DFT results

orthorhombic NiSiTi (Pnma, #62) (+1.2% shear strain between [010] and [001]) was studied in PBEsol, where its electronic density of states near the Fermi level (within about 0.4 eV) equals 0.533 states/eV per atom, its E(ε) − E(0) equals 0.706 meV/atom and its shear stress component equals 1.472 GPa.